| formula | space group | method | remark | result |
|---|---|---|---|---|
| tetragonal U$_2$TcN$_2$ | I4/mmm | r2SCAN | - | largest atomic moment 1.37 μB; magnetisation 0.47 T; size of the spin polarisation at Fermi level 63 % |
| Mn2Ge2P | P-4c2 | PBE | - | largest atomic moment 0.93 μB; magnetisation 0.17 T; size of the spin polarisation at Fermi level 100 %; lead of parallel spins over the best other order 15 meV per magnetic atom |
| cubic Ac$_2$MnTcO$_6$ | Fm$\bar{3}$m | r²SCAN+U | - | largest atomic moment 4.06 μB; magnetisation 0.17 T; lead of parallel spins over the best other order -62 meV per magnetic atom |
| cubic CsV$_2$F$_6$ | Fd$\bar{3}$m | PBE | - | largest atomic moment 1.90 μB; magnetisation 0.39 T; size of the spin polarisation at Fermi level 100 %; lead of parallel spins over the best other order 30 meV per magnetic atom |
| rhombohedral Mn$_2$TiTaO$_6$ | R3 | r2SCAN | - | largest atomic moment 4.08 μB; magnetisation 0.00 T; lead of parallel spins over the best other order -14 meV per magnetic atom |
| tetragonal Sr$_3$Rh$_2$O$_5$Cl$_2$ | I4/mmm | r2SCAN | - | largest atomic moment 0.67 μB; magnetisation 0.00 T; size of the spin polarisation at Fermi level 0.0 %; lead of parallel spins over the best other order 0.0 meV per magnetic atom |
| BaGdMoO4 | Cmcm | r2SCAN | - | largest atomic moment 6.82 μB; magnetisation 0.00 T; lead of parallel spins over the best other order -212 meV per magnetic atom |
| cubic Ba$_2$TaReO$_6$ | Fm$\bar{3}$m | r2SCAN | - | largest atomic moment 1.08 μB; magnetisation 0.17 T; size of the spin polarisation at Fermi level 100 %; lead of parallel spins over the best other order 123 meV per magnetic atom |
| monoclinic MnAs$_2$O$_4$ | P2$_1$ | r²SCAN+U | - | largest atomic moment 4.07 μB; magnetisation 0.00 T; lead of parallel spins over the best other order -50 meV per magnetic atom |
| monoclinic Na$_4$FeO$_2$F$_3$ | P2$_1$/m | r²SCAN+U | the magnetic order is undecided | largest atomic moment 3.95 μB; magnetisation 0.51 T; lead of parallel spins over the best other order 0.0 meV per magnetic atom |
| orthorhombic Ca$_2$FeO$_4$ | Pnma | r²SCAN+U | - | largest atomic moment 3.15 μB; magnetisation 0.46 T; lead of parallel spins over the best other order 4 meV per magnetic atom |
| monoclinic AgMnO$_2$ | C2/m | r2SCAN | - | largest atomic moment 3.24 μB; magnetisation 0.00 T; lead of parallel spins over the best other order -54 meV per magnetic atom |